DFT results

LaPb2 in Cmmm, #65 | PBEsol | calculated bandgap energy 0.00 eV
ZnHfO3 in R-3, #148 | r²SCANh | calculated bandgap energy 5.57 eV
NiCo2CuSn4 in C2/m, #12 | HSE06 | calculated bandgap energy 0.00 eV
BaSrAl4Ge4 in Cmmm, #65, [100], [001] shear strain component = +4.5% | LDA | calculated bandgap energy 0.00 eV